Computed values

Q: What does hybrid DFT (HSE06) give for the (110) surface of BaScAgS2Se [Cmcm] (3.8 Å film)?
A: The average nearest-neighbor distance is 2.613 Å, the film thickness (nucleus to nucleus) is 3.135 Å and the shortest interatomic distance d$_{min}$ is 2.446 Å.

Q: What does MACE-MPA-0 (machine-learned potential) give for the (0001) facet of Pd$_3$Ag [P6$_3$/mmc, #194] (4.6 Å thick layer)?
A: The surface energy is 1.11 J/m2.

Task: estimate the DFT-PBEsol result for NiTeO$_2$ [P1, #1].
Answer: a 4.846 Å, b-axis length 7.048 Å and unit-cell edge length c 7.125 Å

Task: estimate the optB88-vdW result for the (101) surface of SrYSe2F [P4/nmm] (7.8 Å film).
Answer: CBM depth below vacuum 2.93 eV

Q: What does hybrid DFT (HSE06) give for a neutral missing P atom (site 2 of 2) in Al$_7$P$_2$As$_3$Sb$_2$ [R3m, #160] (56 atoms per supercell) (remark: doubtful)?
A: The net spin magnetisation per cell is 0.500 μB and the highest spin moment of any atom is 0.044 μB.

Task: estimate the hybrid DFT (HSE06) result for the (10$\bar{1}$1) facet of Ta$_5$Nb$_2$Co$_6$ [R$\bar{3}$m, #166] (12.6 Å thick layer) (remark: doubtful: it includes the strain energy of another functional's geometry).
Answer: surface energy 3.16 J/m2

Task: estimate the PET-OMAD-S (machine-learned potential) result for ordered Zr$_{2.5}$Ti$_{0.5}$Sn [Pm, #6].
Answer: bulk modulus B$_0$ 104 GPa

Q: What does PET-MAD-S 1.6 (machine-learned potential) give for La2Sc2Bi2P [I4/mmm]?
A: The average volume per atom is 28.8 Å³/atom.